DFT results

crystal  symmetry  system  method  remark  result
Mg2Cd2HgTe5  Imm2  -  LDA  doubtful: it includes the strain energy of another functional's geometry  ΔEf -0.47 eV/atom
In3GaP2As2  Amm2  +3.38% shear strain between [100] and [010]  HSE06  -  theoretical smallest direct gap 0.728 eV; strain energy 2.218 meV atom⁻¹; stress in shear 0.820 GPa
Ga2Al2BN5  Imm2  -  PBEsol  -  min. optical phonon freq. at Γ (imag. as negative) 122.5 cm^-1; direction-averaged optical dielectric constant 5.212; mean long-wavelength refractive index 2.283
Au2MgSiSe2Te2  C2  -  PET-OMAD-S+D3(BJ) (machine-learned potential)  -  min. optical phonon freq. at Γ (imag. as negative) 36.56 cm^-1
SnGe4C  P3m1  -  LDA  -  ΔEf 0.55 eV/atom
BAl2As3  P3m1  -  PBEsol on HSE06 bands with spin–orbit coupling  -  directionally averaged electron mobility at room temperature 1556 cm² V⁻¹ s⁻¹; in-plane (basal) electron mobility at room temperature 2003 cm² V⁻¹ s⁻¹; electron mobility parallel to c at room temperature 662.9 cm² V⁻¹ s⁻¹; hole mobility μh at room temperature (averaged over directions) 448.2 cm² V⁻¹ s⁻¹; mobility of holes parallel to the basal plane at room temperature 599.7 cm² V⁻¹ s⁻¹; c-axis hole mobility at room temperature 145.2 cm² V⁻¹ s⁻¹
In2Ga3P2As3  Imm2  -  HSE06  -  theoretical smallest direct gap 1.098 eV
YHBrI  P63mc  +2% uniaxial strain along [0001], other dimensions held  HSE06+D3  -  theoretical E_gap 4.10 eV
BaCuO4  P-1  -  PBEsol  -  mean atomic volume 14.1 Å³/atom
RbAsF4  C2  -  PBEsol  -  mean atomic volume 18.9 Å³/atom
Cu2SnTe3  Imm2  -1.6% biaxial strain in the (001) plane  PBEsol  without LO-TO splitting  top zone-centre optical mode 188 cm^-1
InGa4N3Sb2  R3m  -  PBEsol  -  mean atomic volume 17.4 Å³/atom
Ti4GaSn  P-6m2  -1.5% biaxial strain in the (11-20) plane  PET-OMAD-S (machine-learned potential)  -  strain energy 4.989 meV atom⁻¹; direction-averaged in-plane stress σip (positive for tension) -3.280 GPa
Ba2Se3  Cmc21  -  MS1  -  ΔEf -1.74 eV/atom
Zr2NiAl  Pmm2  -  PET-OMat-S (machine-learned potential)  -  bulk modulus 104 GPa
NiPtAl2  I-4m2  on the lattice of NiCuAl2  rVV10  -  total magnetic moment per atom 0.00 μB per atom
PbGe2  I41/amd  -  PBEsol  without LO-TO splitting  top zone-centre optical mode 226 cm^-1
BeAg2TiS4  I-42m  -  r2SCAN  without LO-TO splitting  top zone-centre optical mode 475 cm^-1
YCu2Si  P63/mmc  -  PET-MAD-S 1.6 (machine-learned potential)  -  shear modulus (VRH average) 66.24 GPa; Hill Young's modulus EH 165.1 GPa; single-crystal elastic constant C11 220.4 GPa; single-crystal elastic constant C12 81.76 GPa; single-crystal elastic constant C13 65.76 GPa; single-crystal elastic constant C33 137.7 GPa
Li2SrTiO4  I-42m  -  BEEF-vdW  without LO-TO splitting  top zone-centre optical mode 696 cm^-1
Ni3GaSi2  P6/mmm  -  r2SCAN  -  electronic density of states near the Fermi level (within about 0.2 eV) 0.336 states/eV per atom; direction-averaged ωp 5.020 eV; ħω_p,ab 3.469 eV; Drude plasma frequency for light polarized along c 7.178 eV; directionally averaged resistivity–mean free path product 13.78 10⁻¹⁶ Ω m²; basal-plane ρλ 21.48 10⁻¹⁶ Ω m²
CoNi5Mg2C2  I4/mmm  -  SevenNet-0 (machine-learned potential)  -  mean atomic volume 11.1 Å³/atom
HfRuFe4  F-43m  -  HSE06  -  mean atomic volume 14.1 Å³/atom
CsTbS2  P63/mmc  -  HISS  -  mean atomic volume 29.2 Å³/atom